Calculated properties

Calculations on Zn3Ga2Sn3N8 (P-4) with DFT (LDA) yield an elastic constant C13 of 133.3 GPa, an elastic constant C33 of 227.1 GPa, an elastic constant C44 of 117.9 GPa and a Poisson's ratio (Hill average) of 0.289.

Calculations on the (100) facet of monoclinic YInGaN3 (P2_1) (10.6 Å thin film) with HSEsol yield an ionization potential of 6.4 eV.

With DFT-r2SCAN, we obtain for F incorporated on the O sublattice (site 5 of 6) in monoclinic MgZnSnO4 (Cm) (1 of 16 replaced) a substitution energy of 0.1 eV.

With DFT-r2SCAN, we obtain for a neutral Sb vacancy in tetragonal FePd5Sb (P4/mmm) (periodic cell with 28 atoms) a density of states within about 0.4 eV of the Fermi level of 0.525 states/eV per atom, a net spin moment of the cell of 0.000 μB and a largest spin moment on one atom of 3.690 μB.

Calculations on the (110) surface of MgPtAs (F-43m) (12.8 Å film) with DFT (LDA) yield a density of states within about 0.2 eV of the Fermi level of 0.429 states/eV per atom.

With DFT-PBEsol, we obtain for the (11-20) facet of hexagonal scandium monoselenide (P-6m2) (5.4 Å thin film) a work function of 3.3 eV.

Calculations on Sc substituting for Bi (6-fold site) in BiO2 (P-1) (1 in 12) with DFT-r2SCAN yield a lattice constant a of 5.256 Å, a lattice constant b of 5.499 Å, a lattice constant c of 6.659 Å, a mean distance from the doped site to its 6 nearest neighbours of 2.150 Å and a change in volume per atom of -3.027 %.

Calculations on Pd substituting for Au (5-fold site) in La2Au3AgSi4 (P-4m2) (1 in 12) with DFT-PBEsol yield a substitution energy of -0.8 eV.

With DFT-HSE06, we obtain for a neutral Ti antisite on the vanadium site in rhombohedral Ti2V3Fe (R-3m) (pure-element reservoirs, 24-atom supercell) (remark: doubtful: it includes the strain energy of another functional's geometry) a defect formation energy of 0.5 eV.

Calculations on Ga incorporated on the Ge sublattice in monoclinic SrZrGe2O7 (C2) (1 of 6 replaced) with DFT-PBEsol yield a theoretical widest gap near the Fermi level of 3.824 eV and a theoretical gap between filled and empty levels of 0.025 eV.

Calculations on Hf4AlP (I422) with DFT-HSE06 yield a density of states within about 0.2 eV of the Fermi level of 0.281 states/eV per atom.

Calculations on the (001) surface of NaReF6 (Fm-3m) (8.4 Å film) with DFT-PBEsol yield a work function of 5.9 eV.

With DFT-r2SCAN, we obtain for the (11-20) facet of rhombohedral YRh2PdGa4 (R-3m) (10.5 Å thin film) a density of states within about 0.2 eV of the Fermi level of 0.493 states/eV per atom.

Calculations on Hf incorporated on the Ti sublattice (site 4 of 4) in tetragonal Ti8CN4 (P-4m2) (1 of 16 replaced) with SCAN+rVV10 (remark: doubtful: it includes the strain energy of another functional's geometry) yield a substitution energy of 0.2 eV.

With MACE-MPA-0 (machine-learned potential), we obtain for rhombohedral Zr5SeO7 (R3m) (remark: doubtful: it relaxed to a cell whose proportions differ from the given one's by over 8%) a shear modulus (Hill average) of 46.44 GPa, a Young's modulus (Hill average) of 123.4 GPa, a highest zone-centre vibration of the computed cell of 473.4 cm⁻¹, an energy of mixing from Zr5O8 and Zr5Se8 in the R-3m structure of 9.257 meV/atom, a Poisson's ratio (Hill average) of 0.329 and a longitudinal speed of sound in a polycrystal of 5.652 km/s.

Calculations on the (110) facet of monoclinic Ti6N5 (C2/m) (4.3 Å thin film) with DFT-r2SCAN yield a mean distance to the nearest neighbour of 1.971 Å, a distance between the film's outermost nuclei of 3.248 Å and a shortest distance between two atoms of 1.918 Å.